Simulation summary

[optB88-vdW] Cd4ZnHgS6 (Cm): electron effective mass = 0.10 m_e
[PBEsol+D3(BJ)] MgCd4S5 (I-4m2): electron effective mass = 0.15 m_e
[r²SCAN+D3(BJ)] Bi6SeS5Te3 (Cm): electron effective mass = 0.21 m_e
[DFT (LDA)] RhTeBr (C2/m, monoclinic), two-dimensional (2D) nanosheet, thickness of 2 layers: electron effective mass = 0.31 m_e
[optB86b-vdW] MoCo₂Si₃ (R3m, rhombohedral) (remark: doubtful: the gap is so narrow that the bands may be inverted): electron effective mass = 1.42 m_e
[DFT-PBEsol] Ga₂Al₄AsP₅ (P1, triclinic) (remark: doubtful): electron effective mass = 0.33 m_e
[DFT (r2SCAN)] K2SiF2Br2Cl2 (Fmmm): electron effective mass = 0.58 m_e
[DFT (r2SCAN)] SrO₃ (Aea2, orthorhombic): electron effective mass = 1.22 m_e
[DFT-PBEsol] ordered Ba₃Mo₀.₅W₁.₅O₉ (R3, rhombohedral) (remark: doubtful): electron effective mass = 4.34 m_e
[TASK] BaSb₂AlGaO₇ (R3, rhombohedral): electron effective mass = 0.97 m_e
[r²SCAN+D3(BJ)] AlInSe₃ (R3m, rhombohedral): electron effective mass = 0.17 m_e
[r²SCAN+rVV10] Hf2Pt3S7Se3 (Cm) (remark: doubtful): electron effective mass = 0.83 m_e
[TASK] CdCaI₄ (C2/m, monoclinic): electron effective mass = 0.72 m_e
[HSE06+D3] CaOCl (C2/m), sheet, 1 layer: electron effective mass = 0.80 m_e
[TASK] ordered Mg₀.₂₅Zn₀.₅Hg₀.₂₅S₀.₂₅Te₀.₇₅ (Amm2, orthorhombic): electron effective mass = 0.13 m_e
[DFT-PBEsol] ordered CsCuS₀.₅Se₀.₅ (Amm2, orthorhombic): electron effective mass = 0.35 m_e
[DFT (r2SCAN)] Ga₆As₅Sb (Cm, monoclinic) (remark: doubtful): electron effective mass = 0.17 m_e
[WC] Ag₃Rb₂CsAs₂ (R3̄m, rhombohedral): electron effective mass = 0.27 m_e
[r²SCAN+D3(BJ)-ATM] K2CdGeO4 (I-4): electron effective mass = 0.41 m_e
[DFT-PBEsol] Cs3TlK4S4 (Pm) (remark: doubtful): electron effective mass = 1.55 m_e
[DFT (r2SCAN)] CrNa₃SiCO₇ (P2₁/m, monoclinic): electron effective mass = 3.15 m_e
[DFT-PBEsol] Cd2Zn6Se5STe2 (Cm): electron effective mass = 0.08 m_e
[MVS] SnSi3O8 (P-4m2): electron effective mass = 0.78 m_e
[DFT (r2SCAN)] BiZn₃I₃ (Pm, monoclinic): electron effective mass = 0.11 m_e
[MS1] TiSnO₃ (P2₁/m, monoclinic) (remark: doubtful): electron effective mass = 4.23 m_e
[DFT-PBEsol] GaAgCa₂Se₄ (I4̄2m, tetragonal): electron effective mass = 0.20 m_e
[DFT-PBEsol] TaScO₄ (P2/m, monoclinic) (remark: doubtful): electron effective mass = 1.45 m_e
[HSE06+D3] Bi₆Se₄S₂Te₃ (P1̄, triclinic): electron effective mass = 0.16 m_e
[DFT-PBEsol] ordered Sc₀.₅In₀.₅N (P3m1, trigonal): electron effective mass = 0.20 m_e
[DFT-PBEsol] BaNb2O6 (C2/m): electron effective mass = 1.03 m_e
[DFT-PBEsol] LaYSn2Sb2O12 (P31m): electron effective mass = 0.50 m_e
[optB88-vdW] LaSbO₄ (C2/c, monoclinic): electron effective mass = 0.43 m_e